{"formula": "α-quartz silicon dioxide", "case": "point defect Sc_Si, charge +1, spin 1, about C1 symmetry, nucleus: Sc with 5 O at 1.85 to 2.32 Å, part of the defect, 3.27 Å from the atom with the most spin", "xc": "HSE06", "remark": "transition-metal guests' couplings missed their lab check; a lower, rearranged state exists", "principal ⁴⁵Sc hyperfine value (smallest in size) [MHz]": -7.77, "principal ⁴⁵Sc hyperfine value (middle in size) [MHz]": -8.29, "principal ⁴⁵Sc hyperfine value (largest in size) [MHz]": -8.83, "core-polarization part of the isotropic ⁴⁵Sc hyperfine coupling [MHz]": 0.88}